First-principles data

PdPtNi2GeSi in P4mm by r2SCAN -> near-Fermi-level density of states (DOS, window half-width ≈ 0.4 eV) 0.201 states/eV per atom, frequency of the highest optical mode at Γ in the computed cell 414.4 cm-1, ΔE_mix vs. P4mm Pt₂Ni₂GeSi and P4mm Pd₂Ni₂GeSi -13.35 meV per atom
Al₄Nb₅TiW₂ in I4mm, No. 107, +1.2% [110]/[001] shear strain by mTASK -> near-Fermi-level density of states (DOS, window half-width ≈ 0.4 eV) 0.612 states/eV per atom
NbV3Ni8 in Immm, +1% biaxial strain in the (001) plane by PBEsol -> near-Fermi-level density of states (DOS, window half-width ≈ 0.4 eV) 0.781 states/eV per atom, strain energy per atom 3.400 meV per atom, avg. in-plane stress (+ = tension) 4.506 GPa
V2Cu3Pd3 in C222 by mBEEF (remark: not the ground state) -> near-Fermi-level density of states (DOS, window half-width ≈ 0.4 eV) 0.665 states/eV per atom, spin polarisation near the Fermi level 50.60 %, largest local spin magnetic moment μ_spin 2.012 μ_B